B4 ZnO, Rh(Zn), charge 0, spin 3/2, about C3v symmetry, nucleus: Zn with 4 O at 1.96 to 1.98 Å, 3.27 Å from the atom with the most spin, mean of 6 alike by HSE06 hybrid DFT → ⁶⁷Zn quadrupolar coupling constant C_Q -2.85 MHz, asymmetry of the EFG tensor 0.10, spin density integrated over the atom's Voronoi cell 0.005 electrons, PAW-sphere s spin population of the atom -0.001 electrons, integrated d spin density inside the atomic PAW sphere 0.003 electrons